We ran r²SCAN+U on Ra2Mn(OH)6 (P21/c) and found that its mean Bader basin volume (Ra) is 26.7 Å³, its mean Bader basin volume (Mn) is 10.3 Å³, its mean Bader basin volume (O) is 15.9 Å³ and its mean Bader basin volume (H) is 2.4 Å³.

When tetragonal TiNb<sub>2</sub>Au intermetallic (P4mm, no. 99) is calculated with r2SCAN, the mean Bader basin volume (Ti) is 11.4 Å³, the mean Bader basin volume (Nb) is 17.5 Å³ and the mean Bader basin volume (Au) is 23.4 Å³.

We ran r2SCAN on LaNi2Cu4 (I4/mmm) and found that its mean Bader basin volume (La) is 18.7 Å³, its mean Bader basin volume (Ni) is 13.3 Å³ and its mean Bader basin volume (Cu) is 13.3 Å³.

We ran r2SCAN on tetragonal ScHfGa<sub>2</sub> intermetallic (P4/mmm, no. 123) and found that its mean Bader basin volume (Sc) is 12.4 Å³, its mean Bader basin volume (Hf) is 16.5 Å³ and its mean Bader basin volume (Ga) is 22.1 Å³.

We ran r²SCAN+U on monoclinic CaNi<sub>2</sub>O<sub>4</sub> (calcium nickel oxide) (C2/c, no. 15) and found that its mean Bader basin volume (Ca) is 12.0 Å³, its mean Bader basin volume (Ni) is 8.3 Å³ and its mean Bader basin volume (O) is 12.3 Å³.

When rhombohedral Cs<sub>2</sub>RaZn<sub>3</sub>F<sub>12</sub> (cesium radium zinc fluoride) (R-3m, no. 166) is calculated with r2SCAN, the mean Bader basin volume (Cs) is 35.4 Å³, the mean Bader basin volume (Ra) is 26.2 Å³, the mean Bader basin volume (Zn) is 7.7 Å³ and the mean Bader basin volume (F) is 14.9 Å³.

We ran r²SCAN+rVV10 on triclinic MgIn<sub>2</sub>S<sub>4</sub> (magnesium indium sulfide) (P-1, no. 2) and found that its mean Bader basin volume (Mg) is 6.1 Å³, its mean Bader basin volume (In) is 17.8 Å³ and its mean Bader basin volume (S) is 31.2 Å³.

When monoclinic PtTe<sub>4</sub>Cl (C2/m, no. 12) is calculated with r²SCAN+rVV10, the mean Bader basin volume (Pt) is 21.1 Å³, the mean Bader basin volume (Te) is 30.6 Å³ and the mean Bader basin volume (Cl) is 29.3 Å³.

When orthorhombic Y<sub>4</sub>O<sub>4</sub>Se<sub>3</sub> (Amm2, no. 38) is calculated with r2SCAN, the mean Bader basin volume (Y) is 13.5 Å³, the mean Bader basin volume (O) is 14.0 Å³ and the mean Bader basin volume (Se) is 29.4 Å³.

We ran r2SCAN on orthorhombic La<sub>2</sub>OS<sub>2</sub> (Cmc2<sub>1</sub>, no. 36) and found that its mean Bader basin volume (La) is 20.4 Å³, its mean Bader basin volume (O) is 14.1 Å³ and its mean Bader basin volume (S) is 30.4 Å³.

We ran r2SCAN on hexagonal LaAuGa intermetallic (P-6m2, no. 187) and found that its mean Bader basin volume (La) is 22.1 Å³, its mean Bader basin volume (Au) is 28.0 Å³ and its mean Bader basin volume (Ga) is 20.8 Å³.

We ran r2SCAN on cubic NbRh<sub>3</sub> intermetallic (Pm-3m, no. 221) and found that its mean Bader basin volume (Nb) is 11.9 Å³ and its mean Bader basin volume (Rh) is 15.3 Å³.